Computed values

[HSE06 hybrid DFT] (010)-oriented Rb2LiVS4 surface (Fddd), 9.8 Å thick film: mean nearest-neighbor separation = 2.442 Å, z_max − z_min of the slab's atomic positions = 8.886 Å, shortest interatomic contact = 2.115 Å